DFT results

Calculations on BaCu₂O₂ (I4₁/amd, tetragonal) with r²SCAN with independent particles and HSE06's gap, where absorption reaches 1 per μm yield a photon energy at α = 1 × 10⁴ cm⁻¹ of 2.76 eV.
With the Bethe-Salpeter equation (on r²SCAN's bands), we obtain for KCeNiAcO₆ (F4̄3m, cubic) a BSE binding energy of the lowest singlet exciton of 0.492 eV, an energy offset ΔE of the lowest optically bright exciton from the lowest singlet state of 377 meV and an exciton singlet–triplet splitting of 460.7 meV.
Calculations on NbO₂(ClO₂) (C2, monoclinic) with r²SCAN+rVV10 yield a mean atomic volume of 15.1 Å^3/atom.
Calculations on KCuZrS₃ (Cmcm, orthorhombic) with r²SCAN+rVV10 yield a frequency of the lowest-lying optical mode of 66 cm-1 and a max. Gamma-point phonon frequency (incl. LO/TO splitting) of 344 cm-1.